Simulation summary

Compound  Symmetry  Case  Method  Nearest-neighbor Mn-P distance (charge state +2) [Å]
ordered InAs$_{0.25}$P$_{0.75}$  P$\bar{4}$3m  manganese in an interstitial position (Mn$_\text{i}$), alloy with an ordered atomic arrangement  r2SCAN+rVV10  2.49